First-principles data

[PET-MAD-S 1.6 (machine-learned potential)] MoAl5 (R-3c): energy relative to the P321 structure = -0.02 meV/atom